Calculated properties

Within r²SCAN, the Sc-Ni-Al compound ScNi5Al2 (I4/mmm) is found to have an optical dielectric constant (real part, 633 nm) of 0.51 and an imaginary dielectric function ε2(633 nm) of 27.